interstitial H near the interface of amorphous HfO2 on amorphous In3GaZn2O8, 0.1 Å into the amorphous HfO2 from interface 2, bonded to 1 O at charge +1, bonded to 1 Hf + 1 In at charge -1
functional: HISS
remark: one site in one model; one charge is only metastable; the same calculation in HSE06 missed its lab check
Fermi level above the amorphous In3GaZn2O8 VBM at which charge states +1 and 0 have equal formation energy: 5.97 eV

missing O atom with H added, near the boundary of amorphous Al2O3 on amorphous In3GaZn2O8, 1.3 Å from interface 1 on the amorphous In3GaZn2O8 side
functional: HISS
remark: one site in one model; the glass itself may hold the carrier; the passivant doesn't stay bonded at the defect; includes a wider rearrangement of the stack; the same calculation in HSE06 missed its lab check
Fermi level above the amorphous In3GaZn2O8 VBM at which charge states +3 and +1 have equal formation energy: 3.19 eV